DFT results

When Sn3CdSSe3 [No. 160] is calculated with r2SCAN+SOC (remark: doubtful: it includes the strain energy of another functional's geometry), the E_f is -0.46 eV/atom.

When Sc3Co2Ga [No. 123] is calculated with PET-OMat-S (machine-learned potential), the E_f is -0.46 eV/atom.

When Ba2HfTiRh2As4 [C222] is calculated with mBEEF, the E_f is -1.09 eV/atom.

When CuAgV2O6 [No. 146] is calculated with GGA-PBEsol, the E_f is -1.70 eV/atom.

When ZrTiCSe [No. 187] is calculated with BEEF-vdW, the E_f is -1.12 eV/atom.

When SrBiSbSnO6 [No. 146] is calculated with MACE-MPA-0 (machine-learned potential), the E_f is -1.79 eV/atom.

We ran HSE06 hybrid DFT on Mg2PdH4 [No. 139] and found that its E_f is -0.26 eV/atom.

When Sr2Ni3P4 [No. 115] is calculated with OFR2 (remark: doubtful: it includes the strain energy of another functional's geometry), the E_f is -0.79 eV/atom.

When BaCu4P2 [R-3m] is calculated with r2SCAN+SOC, the E_f is -0.45 eV/atom.

We ran DFT-LDA on RbYSnBr6 [P312] (remark: doubtful: it includes the strain energy of another functional's geometry) and found that its E_f is -1.76 eV/atom.

We ran MACE-MPA-0 (machine-learned potential) on Al3BN2As2 [No. 156] and found that its E_f is -0.61 eV/atom.

When Sr2OTe [P4/nmm] is calculated with DFT-LDA, the E_f is -2.42 eV/atom.

When Hf2Pt2GaSb [No. 122] is calculated with GGA-PBEsol, the E_f is -0.96 eV/atom.

When LiSr2O6I [R-3] is calculated with DFT-LDA, the E_f is -2.21 eV/atom.

We ran HSE06 hybrid DFT on W3VCN [No. 44] and found that its E_f is -0.23 eV/atom.

When NiBiSe [No. 31] is calculated with GGA-PBEsol, the E_f is -0.27 eV/atom.